DFT results

Task: estimate the PBEsol result for In$_{5}$Zn (C2/m, no. 12).
Answer: bulk elastic modulus 46 GPa

Task: estimate the r2SCAN result for HgP$_{2}$ (Pna2$_{1}$, no. 33).
Answer: hole effective mass (harmonic mean over directions) 0.431 m₀, Hill shear modulus 33.11 GPa, Hill Young's modulus E$_{H}$ 84.45 GPa, ν (Hill average) 0.275 and longitudinal sound velocity v$_{l}$ (polycrystalline) 4.117 km s⁻¹